Compound & System & Theory & Isotropic part of the ¹⁷O hyperfine tensor [MHz] & Electron–nuclear dipolar coupling constant T for ¹⁷O (A∥ = A$_{iso}$ + 2T) [MHz] & Oxygen-17 quadrupole coupling constant (QCC) [MHz] & Spin-up minus spin-down electron count in the atom's Voronoi cell [electrons] \\
\hline
monoclinic HfO$_2$ & (W$_{Hf}$ + V$_{O}$) complex, charge +2, spin 1, on the O site with 3 Hf at a mean 2.08 Å, about C1 symmetry, nucleus: O with 1 W at 1.93 Å and 2 Hf at 2.12 to 2.22 Å, 1.93 Å from the atom with the most spin & DD-PBE0 on HSE06 geometries & 2.02 & -3.80 & 2.90 & 0.057 \\